DFT results

W4Ag (space group I4/mmm, #139) was studied in DFT (PBEsol), where its N(E) within ~0.2 eV of EF equals 0.883 states/eV per atom, its modulus of rigidity (Hill average) equals 82.72 GPa, its E_VRH equals 223.6 GPa, its C11 equals 331.2 GPa, its C12 equals 237.6 GPa and its C13 equals 211.5 GPa. Ta2ZrN3 (space group P-62c) was studied in DFT (PBEsol), where its B0 equals 286 GPa. Within HSEsol, Sc2ZrCo3 (space group P4/mmm, #123) is found to have a cell volume per atom of 16 Å³/atom. W2Mo2Te3S3Se2 (space group Pm) was studied in DFT-LDA (remark: doubtful: it includes the strain energy of another functional's geometry), where its energy of mixing ΔE_mix (reference states: WMoS3Se and WMoTe3Se, both in space group R3m) equals -8.383 meV per atom. 1T-niobium diselenide (space group P-3m1, #164) (+3.6% [11-20]/[0001] shear strain) was studied in r2SCAN+D3(BJ), where its lowest zone-center optical phonon frequency (negative if imaginary) equals 152.1 cm^-1. Within PBEsol+SOC, gallium ferrite (space group P6_3/mmc, #194) (remark: not the ground state; doubtful: the gap is so narrow that the bands may be crossed or inverted) is found to have a calculated band gap Eg of 0.0 eV. Experiment gives FeGaO3 (Pna21) a band gap of 2.7 eV (approximate value, photocatalyst sample). Within DD-r2SCANH, RbLiCd3O4 (space group Cm) (-0.5% uniaxial strain along [010]) is found to have a calculated band gap Eg of 2.9 eV. Within MN15-L, LiO8 (space group Cm, #8) (remark: doubtful: the cells may differ in a second way, such as a distortion that only some of them made, so their differences needn't come from the stated change) is found to have a N(E) within ~0.2 eV of EF of 0.250 states/eV per atom. W4GaGeC2 (space group P-6m2) was studied in PET-OMat-S (machine-learned potential), where its C44 equals 94.17 GPa, its Voigt-Reuss-Hill Poisson ratio ν_VRH equals 0.354, its aggregate compressional wave velocity VP equals 4.598 km s⁻¹, its vt (polycrystal) equals 2.185 km s⁻¹ and its Debye temperature ΘD from the average sound velocity equals 306.9 K. Y4Te3Se4 (space group C2/m, #12) was studied in r2SCAN+D3(BJ)-ATM, where its me* equals 0.55 m0. ordered ZnS0.75Te0.25 (space group Cm, #8) was studied in DFT (PBEsol) (remark: doubtful), where its relative permittivity εr (electronic contribution, averaged over directions) equals 6.856 and its directionally averaged long-wavelength refractive index equals 2.619. Within MACE-MPA-0 (machine-learned potential), Zn3Sn3Sb4P2 (space group Cm, #8) is found to have a vt (polycrystal) of 1.714 km s⁻¹ and a Debye temperature ΘD from the average sound velocity of 187.2 K. Within evGW0@PBEsol, Ba2MgSeO6 (space group Fm-3m, #225) is found to have a calculated direct gap Eg,dir of 3.380 eV. BaY2S3 (space group P-3m1) was studied in DFT (PBEsol), where its electron-phonon resistivity at 300 K equals 24 μΩ·cm. Within LAK, Cd2Si2PSb3 (space group C2, #5) is found to have a calculated direct gap Eg,dir of 1.041 eV. ordered Sn0.2Ge0.8 (space group Imma, #74) was studied in DFT (r2SCAN), where its E_form equals 0.0 eV per atom. Within vdW-DF-cx, B2 ruthenium aluminide (space group Pm-3m, #221) (ε_biax = +1% in the (110) plane) is found to have a N(E) within ~0.2 eV of EF of 0.819 states/eV per atom, a ⟨vF⟩ of 5.423 10⁵ m/s, a strain-induced change in total energy of 3.481 meV per atom and an average in-plane stress (tensile positive) of 4.013 GPa. CaScLi2Ga2 (space group P-3m1, #164) (ε_biax = +4.5% in the (0001) plane) was studied in DFT-LDA, where its N(E) within ~0.2 eV of EF equals 0.681 states/eV per atom, its strain-induced change in total energy equals 27.72 meV per atom and its average in-plane stress (tensile positive) equals 4.692 GPa. LaRh2Si2P (space group I4/mmm, #139) was studied in hybrid DFT (HSE06), where its E_form equals -1.1 eV per atom. Within evGW0@r2SCAN, Rb4SeTe (space group R-3m) is found to have a calculated direct gap Eg,dir of 3.708 eV. ordered Cd0.25Hg0.75Te (space group Amm2, #38) was studied in PET-OMat-S (machine-learned potential), where its cell volume per atom equals 37 Å³/atom. PbSnSSe (space group P2/m, #10) (uniaxial strain ∥ [100]: -0.5%) was studied in DFT (PBEsol), where its cell volume per atom equals 26 Å³/atom. Within GFN1-xTB (tight binding), TaSi4C5 (space group P3m1, #156) (remark: without LO-TO splitting) is found to have a highest optical phonon frequency at Γ of 810 cm^-1. Within DFT (r2SCAN), Ba2NiSi3 (space group Pmm2, #25) is found to have an E_form of -0.5 eV per atom.